DFT results

compound; symmetry; theory; remark; formation energy [eV per atom]
Sr2ScNbO6; P4/mmm, no. 123; RPBE; doubtful: it includes the strain energy of another functional's geometry; -2.9
Mg2RuO4; Cmce; PBEsol; -; -1.8
Hf4CN3; R-3m, no. 166; PET-MAD-S 1.6 (machine-learned potential); -; -1.8
TiCrIr2B2; P-62m, no. 189; PBE; -; -0.6
PtNi3Si2; P-3m1, no. 164; r2SCAN; doubtful: it includes the strain energy of another functional's geometry; -0.5
CsScPBr; R3m, no. 160; MACE-MPA-0 (machine-learned potential); -; -1.3
Co3NiSi8; Pmmm; PBE; doubtful: it includes the strain energy of another functional's geometry; -0.5
W2SSe3; P3m1, no. 156; LDA; doubtful: it includes the strain energy of another functional's geometry; -0.7